DFT results

gaseous CoBr2, name: cobalt dibromide
functional: r2SCAN-D4//ωB97X-D3(BJ)
remark: not checked against measurements
vertical ionization potential: 9.56 eV
vertical electron affinity EA_v: 2.59 eV
AEA: 2.61 eV
anion VDE: 2.75 eV

gaseous CH2NMe2, name: dimethylaminomethyl radical
functional: ωB97M-V//ωB97X-D3(BJ)
remark: not checked against measurements
vertical ionization potential: 6.31 eV